Calculated properties

Q: What does r²SCAN+rVV10 give for La4RuSeS2 (space group P2/m)?
A: The average Bader charge of La is 1.54 e, the average Bader charge of Ru is -1.83 e, the average Bader charge of Se is -1.40 e and the average Bader charge of S is -1.46 e.

Q: What does r²SCAN give for Ti8Nb2CrSb5 (space group I422)?
A: The average Bader charge of Ti is 1.02 e, the average Bader charge of Nb is 0.34 e, the average Bader charge of Cr is -0.90 e and the average Bader charge of Sb is -1.59 e.

Task: estimate the r²SCAN result for Pa6C5H (space group C2/m).
Answer: average Bader charge of Pa 1.72 e, average Bader charge of C -1.93 e and average Bader charge of H -0.67 e

Q: What does r²SCAN give for Ti4TaCo (space group Cmmm)?
A: The average Bader charge of Ti is 0.43 e, the average Bader charge of Ta is -0.40 e and the average Bader charge of Co is -1.32 e.

Task: estimate the r²SCAN+rVV10 result for RaGa2Br8 (space group C2/m).
Answer: average Bader charge of Ra 1.65 e, average Bader charge of Ga 1.41 e and average Bader charge of Br -0.56 e

Q: What does r²SCAN give for Ca2Ir4GaP3 (space group P-4m2)?
A: The average Bader charge of Ca is 1.41 e, the average Bader charge of Ir is -0.73 e, the average Bader charge of Ga is 0.65 e and the average Bader charge of P is -0.19 e.

Q: What does r²SCAN+U give for SmFeGe2O7 (space group P21/c)?
A: The average Bader charge of Sm is 2.30 e, the average Bader charge of Fe is 1.95 e, the average Bader charge of Ge is 2.47 e and the average Bader charge of O is -1.31 e.

Q: What does r²SCAN+rVV10 give for C23H45N3O3 (space group P1)?
A: The average Bader charge of C is 0.26 e, the average Bader charge of H is 0.04 e, the average Bader charge of O is -1.28 e and the average Bader charge of N is -1.33 e.

Q: What does r²SCAN give for Sc3PbC (space group Pm-3m)?
A: The average Bader charge of Sc is 1.52 e, the average Bader charge of Pb is -2.16 e and the average Bader charge of C is -2.41 e.

Task: estimate the r²SCAN+rVV10 result for C10H22MgO2 (space group C2/c).
Answer: average Bader charge of Mg 1.67 e, average Bader charge of H 0.00 e, average Bader charge of C 0.07 e and average Bader charge of O -1.19 e

Q: What does r²SCAN give for antiferrodistortive EuTiO3?
A: The average Bader charge of Eu is 1.74 e, the average Bader charge of Ti is 2.26 e and the average Bader charge of O is -1.33 e.

Task: estimate the r²SCAN result for PdAuSn4 (space group P4/mmm).
Answer: average Bader charge of Pd -0.78 e, average Bader charge of Au -0.96 e and average Bader charge of Sn 0.43 e

Task: estimate the r²SCAN result for ScPdZnAl (space group F-43m).
Answer: average Bader charge of Sc 1.52 e, average Bader charge of Pd -1.78 e, average Bader charge of Zn -0.68 e and average Bader charge of Al 0.93 e

Q: What does r²SCAN give for Ti5Nb5Sb6 (space group Amm2)?
A: The average Bader charge of Ti is 1.03 e, the average Bader charge of Nb is 0.59 e and the average Bader charge of Sb is -1.35 e.

Q: What does r²SCAN give for Ti6PdN (space group P-1)?
A: The average Bader charge of Ti is 0.71 e, the average Bader charge of Pd is -2.28 e and the average Bader charge of N is -1.97 e.

Q: What does r²SCAN+rVV10 give for FrAlS2 (space group C2/c)?
A: The average Bader charge of Fr is 0.85 e, the average Bader charge of Al is 2.35 e and the average Bader charge of S is -1.60 e.

Task: estimate the r²SCAN+rVV10 result for Co2TaTe6 (space group C2/m).
Answer: average Bader charge of Co 0.13 e, average Bader charge of Ta 1.36 e and average Bader charge of Te -0.27 e

Q: What does r²SCAN+U give for KMnGeF5 (space group C2/c)?
A: The average Bader charge of K is 0.90 e, the average Bader charge of Mn is 1.65 e, the average Bader charge of Ge is 1.53 e and the average Bader charge of F is -0.82 e.

Task: estimate the r²SCAN result for Ag2GaAl (space group C2/c).
Answer: average Bader charge of Ag -0.43 e, average Bader charge of Ga -0.05 e and average Bader charge of Al 0.91 e

Task: estimate the r²SCAN result for SrEuTcH6 (space group F-43m).
Answer: average Bader charge of Sr 1.48 e, average Bader charge of Eu 1.56 e, average Bader charge of Tc 0.31 e and average Bader charge of H -0.56 e

Task: estimate the r²SCAN result for Ba2PdPt4Ge3 (space group P-4m2).
Answer: average Bader charge of Ba 1.31 e, average Bader charge of Pd -0.20 e, average Bader charge of Pt -0.85 e and average Bader charge of Ge 0.33 e

Q: What does r²SCAN give for WRhB (space group Cmcm)?
A: The average Bader charge of W is 1.08 e, the average Bader charge of Rh is -0.48 e and the average Bader charge of B is -0.60 e.

Q: What does r²SCAN+U give for ZnNiP2O7 (space group P-1)?
A: The average Bader charge of Zn is 1.45 e, the average Bader charge of Ni is 1.44 e, the average Bader charge of P is 3.88 e and the average Bader charge of O is -1.52 e.

Q: What does r²SCAN+rVV10 give for Ba3AgO (space group C2/m)?
A: The average Bader charge of Ba is 1.08 e, the average Bader charge of Ag is -1.76 e and the average Bader charge of O is -1.49 e.